Sc3PdAu2 in P4/mmm; DFT (r2SCAN); bulk modulus: 118 GPa
ordered Hf0.5Zr0.5CuGe2 in P4mm; DFT (r2SCAN); bulk modulus: 129 GPa